Calculated properties

GGA-PBEsol predicts that Ni7Pt5Fe3Mn [P2] has a net magnetization of 1.19 Bohr magnetons per atom.
GGA-PBE gives ZrHf2CN2(001) surface [I4/mmm] (thickness t = 20.8 Å) a near-Fermi-level density of states (DOS, window half-width ≈ 0.2 eV) of 0.244 states/eV per atom.